When K$_3$LaSb$_2$O$_6$ (P$\bar{3}$m1, trigonal) is calculated with r²SCAN shifted to the HSE06 gap, the direct optical absorption onset E$_{onset}$ at 1 μm⁻¹ is 4.46 eV, the calculated offset of the absorption onset above the band gap is 0.41 eV, the direct optical absorption onset E$_{onset}$ at 10 μm⁻¹ is 4.47 eV, the direct contribution to the absorption coefficient at 589 nm is 0.00 per μm and the ideal PCE at 0.5 μm absorber thickness (direct transitions only) is 0.0 %.
When Cd1 I4 Pb1 (#12) is calculated with r²SCAN+rVV10 shifted to the HSE06 gap, the direct optical absorption onset E$_{onset}$ at 1 μm⁻¹ is 3.30 eV, the calculated offset of the absorption onset above the band gap is 0.51 eV, the direct optical absorption onset E$_{onset}$ at 10 μm⁻¹ is 3.60 eV, the direct contribution to the absorption coefficient at 589 nm is 0.00 per μm and the ideal PCE at 0.5 μm absorber thickness (direct transitions only) is 1.8 %.
When Li$_2$TlBiCl$_6$ (R$\bar{3}$, rhombohedral) is calculated with r²SCAN shifted to the HSE06 gap + SOC, the direct optical absorption onset E$_{onset}$ at 1 μm⁻¹ is 3.10 eV, the calculated offset of the absorption onset above the band gap is 0.03 eV, the direct optical absorption onset E$_{onset}$ at 10 μm⁻¹ is 3.63 eV, the direct contribution to the absorption coefficient at 589 nm is 0.00 per μm and the ideal PCE at 0.5 μm absorber thickness (direct transitions only) is 3.4 %.
We ran r²SCAN+rVV10 shifted to the HSE06 gap on C$_5$H$_4$BaN$_2$O$_5$ (P$\bar{1}$, triclinic) and found that its direct optical absorption onset E$_{onset}$ at 1 μm⁻¹ is 4.89 eV, its calculated offset of the absorption onset above the band gap is 0.00 eV, its direct optical absorption onset E$_{onset}$ at 10 μm⁻¹ is 4.90 eV, its direct contribution to the absorption coefficient at 589 nm is 0.00 per μm and its ideal PCE at 0.5 μm absorber thickness (direct transitions only) is 0.0 %.
When CsMnBr$_3$ (R$\bar{3}$m, rhombohedral) is calculated with r²SCAN+U+rVV10 shifted to the HSE06 gap, the direct optical absorption onset E$_{onset}$ at 1 μm⁻¹ is 4.71 eV, the calculated offset of the absorption onset above the band gap is 0.08 eV, the direct optical absorption onset E$_{onset}$ at 10 μm⁻¹ is 5.12 eV, the direct contribution to the absorption coefficient at 589 nm is 0.00 per μm and the ideal PCE at 0.5 μm absorber thickness (direct transitions only) is 0.0 %.
We ran r²SCAN shifted to the HSE06 gap on Ba$_6$Sc$_2$W$_3$O$_{18}$ (R$\bar{3}$m, rhombohedral) and found that its direct optical absorption onset E$_{onset}$ at 1 μm⁻¹ is 4.26 eV, its calculated offset of the absorption onset above the band gap is 0.14 eV, its direct optical absorption onset E$_{onset}$ at 10 μm⁻¹ is 4.76 eV, its direct contribution to the absorption coefficient at 589 nm is 0.00 per μm and its ideal PCE at 0.5 μm absorber thickness (direct transitions only) is 0.0 %.
When Cs$_2$CoF$_4$ (I4/mmm, tetragonal) is calculated with r²SCAN+U shifted to the HSE06 gap, the direct optical absorption onset E$_{onset}$ at 1 μm⁻¹ is 6.92 eV, the calculated offset of the absorption onset above the band gap is 1.84 eV, the direct optical absorption onset E$_{onset}$ at 10 μm⁻¹ is 6.99 eV, the direct contribution to the absorption coefficient at 589 nm is 0.00 per μm and the ideal PCE at 0.5 μm absorber thickness (direct transitions only) is 0.0 %.
When Tl$_3$AtF$_2$ (P2$_1$/m, monoclinic) is calculated with r²SCAN+rVV10 shifted to the HSE06 gap, the direct optical absorption onset E$_{onset}$ at 1 μm⁻¹ is 3.08 eV, the calculated offset of the absorption onset above the band gap is 0.32 eV, the direct optical absorption onset E$_{onset}$ at 10 μm⁻¹ is 3.19 eV, the direct contribution to the absorption coefficient at 589 nm is 0.00 per μm and the ideal PCE at 0.5 μm absorber thickness (direct transitions only) is 3.4 %.
When Sm$_2$As$_4$O$_9$ (P$\bar{1}$, triclinic) is calculated with r²SCAN shifted to the HSE06 gap (remark: 4f levels left out), the direct optical absorption onset E$_{onset}$ at 1 μm⁻¹ is 4.61 eV, the calculated offset of the absorption onset above the band gap is 0.14 eV, the direct optical absorption onset E$_{onset}$ at 10 μm⁻¹ is 5.14 eV, the direct contribution to the absorption coefficient at 589 nm is 0.00 per μm and the ideal PCE at 0.5 μm absorber thickness (direct transitions only) is 0.0 %.
When CsBiSiS4 (P21/c) is calculated with r²SCAN+rVV10 shifted to the HSE06 gap, the direct optical absorption onset E$_{onset}$ at 1 μm⁻¹ is 3.39 eV, the calculated offset of the absorption onset above the band gap is 0.24 eV, the direct optical absorption onset E$_{onset}$ at 10 μm⁻¹ is 3.48 eV, the direct contribution to the absorption coefficient at 589 nm is 0.00 per μm and the ideal PCE at 0.5 μm absorber thickness (direct transitions only) is 1.9 %.
When C$_{10}$H$_{14}$Cd$_2$Cl$_4$CuN$_4$O$_8$ (P$\bar{1}$, triclinic) is calculated with r²SCAN+rVV10 shifted to the HSE06 gap, the direct optical absorption onset E$_{onset}$ at 1 μm⁻¹ is 4.84 eV, the calculated offset of the absorption onset above the band gap is 0.99 eV, the direct optical absorption onset E$_{onset}$ at 10 μm⁻¹ is 5.38 eV, the direct contribution to the absorption coefficient at 589 nm is 0.00 per μm and the ideal PCE at 0.5 μm absorber thickness (direct transitions only) is 0.0 %.
We ran r²SCAN+U shifted to the HSE06 gap on Ca2FeMgO12Si4 (C2, no. 5) and found that its direct optical absorption onset E$_{onset}$ at 1 μm⁻¹ is 5.51 eV, its calculated offset of the absorption onset above the band gap is 1.67 eV, its direct optical absorption onset E$_{onset}$ at 10 μm⁻¹ is 6.98 eV, its direct contribution to the absorption coefficient at 589 nm is 0.00 per μm and its ideal PCE at 0.5 μm absorber thickness (direct transitions only) is 0.0 %.
We ran r²SCAN shifted to the HSE06 gap on Tutton's salt K$_2$Zn(SO$_4$)$_2$·6H$_2$O and found that its direct optical absorption onset E$_{onset}$ at 1 μm⁻¹ is 7.99 eV, its calculated offset of the absorption onset above the band gap is 1.07 eV, its direct optical absorption onset E$_{onset}$ at 10 μm⁻¹ is 8.96 eV, its direct contribution to the absorption coefficient at 589 nm is 0.00 per μm and its ideal PCE at 0.5 μm absorber thickness (direct transitions only) is 0.0 %.
When N3 P1 Zr1 (#15) is calculated with r²SCAN shifted to the HSE06 gap, the direct optical absorption onset E$_{onset}$ at 1 μm⁻¹ is 3.67 eV, the calculated offset of the absorption onset above the band gap is 0.50 eV, the direct optical absorption onset E$_{onset}$ at 10 μm⁻¹ is 3.96 eV, the direct contribution to the absorption coefficient at 589 nm is 0.00 per μm and the ideal PCE at 0.5 μm absorber thickness (direct transitions only) is 0.6 %.
When Tl$_3$TaSeS$_3$ (R3m, rhombohedral) is calculated with r²SCAN+rVV10 shifted to the HSE06 gap, the direct optical absorption onset E$_{onset}$ at 1 μm⁻¹ is 2.92 eV, the calculated offset of the absorption onset above the band gap is 0.07 eV, the direct optical absorption onset E$_{onset}$ at 10 μm⁻¹ is 3.13 eV, the direct contribution to the absorption coefficient at 589 nm is 0.00 per μm and the ideal PCE at 0.5 μm absorber thickness (direct transitions only) is 5.7 %.
We ran r²SCAN+rVV10 shifted to the HSE06 gap on RbLiSnO$_2$ (C2/m, monoclinic) and found that its direct optical absorption onset E$_{onset}$ at 1 μm⁻¹ is 3.34 eV, its calculated offset of the absorption onset above the band gap is 0.47 eV, its direct optical absorption onset E$_{onset}$ at 10 μm⁻¹ is 3.48 eV, its direct contribution to the absorption coefficient at 589 nm is 0.00 per μm and its ideal PCE at 0.5 μm absorber thickness (direct transitions only) is 1.7 %.
When KHC$_2$O$_4$ (P2$_1$/c, monoclinic) is calculated with r²SCAN+rVV10 shifted to the HSE06 gap, the direct optical absorption onset E$_{onset}$ at 1 μm⁻¹ is 5.31 eV, the calculated offset of the absorption onset above the band gap is 0.64 eV, the direct optical absorption onset E$_{onset}$ at 10 μm⁻¹ is 6.09 eV, the direct contribution to the absorption coefficient at 589 nm is 0.00 per μm and the ideal PCE at 0.5 μm absorber thickness (direct transitions only) is 0.0 %.
When CsCoF$_6$ (C2/m, monoclinic) is calculated with r²SCAN+U shifted to the HSE06 gap, the direct optical absorption onset E$_{onset}$ at 1 μm⁻¹ is 3.23 eV, the calculated offset of the absorption onset above the band gap is 0.17 eV, the direct optical absorption onset E$_{onset}$ at 10 μm⁻¹ is 3.84 eV, the direct contribution to the absorption coefficient at 589 nm is 0.00 per μm and the ideal PCE at 0.5 μm absorber thickness (direct transitions only) is 1.7 %.
When TbP$_5$O$_{14}$ (P2$_1$/c, monoclinic) is calculated with r²SCAN shifted to the HSE06 gap (remark: 4f levels left out), the direct optical absorption onset E$_{onset}$ at 1 μm⁻¹ is 8.27 eV, the calculated offset of the absorption onset above the band gap is 0.74 eV, the direct optical absorption onset E$_{onset}$ at 10 μm⁻¹ is 8.68 eV, the direct contribution to the absorption coefficient at 589 nm is 0.00 per μm and the ideal PCE at 0.5 μm absorber thickness (direct transitions only) is 0.0 %.
We ran r²SCAN shifted to the HSE06 gap on KAgHfF$_6$ (P312, trigonal) and found that its direct optical absorption onset E$_{onset}$ at 1 μm⁻¹ is 7.59 eV, its calculated offset of the absorption onset above the band gap is 2.23 eV, its direct optical absorption onset E$_{onset}$ at 10 μm⁻¹ is 7.67 eV, its direct contribution to the absorption coefficient at 589 nm is 0.00 per μm and its ideal PCE at 0.5 μm absorber thickness (direct transitions only) is 0.0 %.
When Sr$_3$PdGa$_{10}$O$_{20}$ (C2/m, monoclinic) is calculated with r²SCAN shifted to the HSE06 gap, the direct optical absorption onset E$_{onset}$ at 1 μm⁻¹ is 4.19 eV, the calculated offset of the absorption onset above the band gap is 0.36 eV, the direct optical absorption onset E$_{onset}$ at 10 μm⁻¹ is 4.51 eV, the direct contribution to the absorption coefficient at 589 nm is 0.00 per μm and the ideal PCE at 0.5 μm absorber thickness (direct transitions only) is 0.0 %.
We ran r²SCAN shifted to the HSE06 gap on CsBaMg$_2$F$_7$ (P4/mmm, tetragonal) and found that its direct optical absorption onset E$_{onset}$ at 1 μm⁻¹ is 8.53 eV, its calculated offset of the absorption onset above the band gap is 0.13 eV, its direct optical absorption onset E$_{onset}$ at 10 μm⁻¹ is 10.05 eV, its direct contribution to the absorption coefficient at 589 nm is 0.00 per μm and its ideal PCE at 0.5 μm absorber thickness (direct transitions only) is 0.0 %.
When NaLi$_6$BiO$_6$ (R$\bar{3}$m, rhombohedral) is calculated with r²SCAN shifted to the HSE06 gap, the direct optical absorption onset E$_{onset}$ at 1 μm⁻¹ is 3.64 eV, the calculated offset of the absorption onset above the band gap is 0.59 eV, the direct optical absorption onset E$_{onset}$ at 10 μm⁻¹ is 3.89 eV, the direct contribution to the absorption coefficient at 589 nm is 0.00 per μm and the ideal PCE at 0.5 μm absorber thickness (direct transitions only) is 0.6 %.
We ran r²SCAN+rVV10 shifted to the HSE06 gap on C$_{10}$H$_{16}$Cl$_4$CuN$_2$ (P1, triclinic) and found that its direct optical absorption onset E$_{onset}$ at 1 μm⁻¹ is 3.08 eV, its calculated offset of the absorption onset above the band gap is 0.18 eV, its direct optical absorption onset E$_{onset}$ at 10 μm⁻¹ is 3.95 eV, its direct contribution to the absorption coefficient at 589 nm is 0.00 per μm and its ideal PCE at 0.5 μm absorber thickness (direct transitions only) is 2.4 %.